PBE predicts that a thin film exposing the (112̄0) face of TiCu (approximately 8 Å thick, with Nb on the outermost Ti sites) (remark: doubtful) has a substituent–host NN distance in the slab of 2.522 Å. PBE+D3(BJ) predicts that a sheet of MoSSe (Imm2) (2 layers) has a direction-averaged hole mass m_h (harmonic mean) of 1.206 m₀.